Computed values

VCo2Pb (Fm-3m) by r²SCAN → lowest zone-center optical phonon frequency (negative if imaginary) 168.9 cm⁻¹
orthorhombic C2N2S3 (Pnma) by rVV10 → bulk modulus 14 GPa
rock-salt HgO, relaxed from the rocksalt structure by PBEsol → lattice parameter a 4.845 Å, crystal density 12.65 g/cm^3, mean nearest-neighbour distance 2.423 Å, shortest Hg–X distance (X any atom) 2.423 Å; vs measured: HgO (red, orthorhombic, Pnma): density = 11.1 g/cm³ (298 K)
monoclinic SbO2IF8 (P21/c), at 8 GPa by LDA (remark: without LO-TO splitting) → ω_max(Γ) 746 cm⁻¹
monoclinic UCu2P2O10 (C2/m) by r²SCAN → calculated VBM–CBM gap 1.50 eV
monoclinic CrMn3P4 (Pm) by PET-OMat-S (machine-learned potential) → formation energy from the elements -0.63 eV/atom
trigonal CdTiN2 (P3m1), lattice fixed to that of ZnTiN2 by PBEsol → calculated VBM–CBM gap 1.44 eV
LiAg2BiCl6 (R3) by r²SCAN → me* 0.89 m0
trigonal CaYZn2Ga2 (P-3m1) by PBEsol → atomic volume 20.3 Å3/atom
rhombohedral SrPdCl6 (R-3) by r²SCAN (remark: doubtful) → direction-averaged hole mass mh (harmonic mean) 2.685 m0
HfSn2S4Se2 (Cm) by r²SCAN+rVV10 → calculated min. direct gap 1.512 eV
monoclinic P4S9 (P21/c) by DD-r²SCANH → calculated min. direct gap 4.202 eV
hexagonal SrLiAs (P63/mmc) by PBEsol → formation energy from the elements -1.04 eV/atom
triclinic C12H16Cl2CuN4O8 (P-1) by LDA → largest atomic spin magnetic moment 0.000 μ_B
K2ZnCoH6 (P-3m1) by PBEsol → elastic stiffness constant C13 2.08 GPa, elastic stiffness constant C33 175.3 GPa, elastic stiffness constant C44 10.79 GPa, largest atomic spin magnetic moment 0.224 μ_B, isotropic Poisson ratio (VRH) 0.239, longitudinal wave velocity of the polycrystalline aggregate 4.434 km s⁻¹
KO2Cl (Cmcm) by B1WC → calculated VBM–CBM gap 3.76 eV
Ti2CoNi (I4/mmm) by PBEsol → atomic volume 12.9 Å3/atom
Sr2Rh2Ni (Immm) by PET-OMat-S (machine-learned potential) → lowest zone-center optical phonon frequency (negative if imaginary) 70.38 cm⁻¹
tetragonal Y2OsPt3Si4 (P-4m2), under biaxial strain of -2.4% in the (001) plane by HSE06 → DOS near EF (about ±0.2 eV) 0.263 states/eV per atom, E(ε) − E(0) 17.11 meV atom⁻¹, average in-plane stress (tensile positive) -6.794 GPa
monoclinic ReSnTeS2Se (Cm), (010) biaxial strain, ε∥ = +3%, ε⊥ = 0 by HISS → calculated VBM–CBM gap 0.00 eV
monoclinic CsKGe2H6 (Pm) by r²SCAN+rVV10 → atomic volume 18.8 Å3/atom
perovskite MnTiO3 by PBEsol+DMFT (remark: not the ground state) → largest lasting magnetic moment of any d shell in the paramagnetic regime 4.833 μ_B, instantaneous d-shell moment (maximum over sites) 4.850 μ_B
hexagonal Pu2Fe (P-62m) by PET-OMat-S (machine-learned potential) (remark: without LO-TO splitting) → ω_max(Γ) 101 cm⁻¹
monoclinic Ta2TiO6 (C2/m), C2/m ordering, 67% unlike pairs by r²SCAN → magnetic moment 0.21 μ_B/atom